ordered Mg<sub>0.5</sub>Cd<sub>0.5</sub>F<sub>2</sub> (No. 65), (010)-plane biaxial strain: +3%, cell clamped out of plane
functional: DFT-LDA
elastic strain energy: 18.69 meV/atom
avg. in-plane stress (+ = tension): 7.255 GPa

Hf<sub>2</sub>SnSiO<sub>8</sub> (No. 119), (110)-plane biaxial strain: -4.5%, cell clamped out of plane
functional: PET-OMAD-S (machine-learned potential)
elastic strain energy: 81.60 meV/atom
avg. in-plane stress (+ = tension): -26.93 GPa